Mg2Cd2CoCu3 (space group P4/mmm), 2 + 2 superlattice by PBEsol -> Young's modulus (Hill average) 89.96 GPa, elastic constant C11 175.2 GPa, elastic constant C12 20.10 GPa, elastic constant C13 85.67 GPa, elastic constant C33 113.0 GPa, elastic constant C44 73.71 GPa